When the reaction O-H* + WF6 → O-WF5* + HF on methylated amorphous SiO2 (a model of SiOCH), with 2.8 Si-CH3 and 1.4 OH per nm² (1.45 nm² cell) is calculated with r²SCAN+rVV10 (remark: one patch of a glass that a learned potential made; the slab may have a lower form), the length of the new W-O bond in the product is 1.84 Å. When the reaction O-H* + WF6 → O-WF5* + HF on Cu2O(100) with 5.6 bridging OH per nm² (a model of copper's native oxide) (1.43 nm² cell) is calculated with r²SCAN+rVV10, the length of the new W-O bond in the product is 1.82 Å. We ran r²SCAN+rVV10 on the reaction O-H* + WF6 → O-WF5* + HF on H/O/TiN(111) with a full O layer on the next-layer N sites and an H:O ratio of 1:3, H sitting on O (0.93 nm² of surface per supercell) and found that its length of the new W-O bond in the product is 2.03 Å.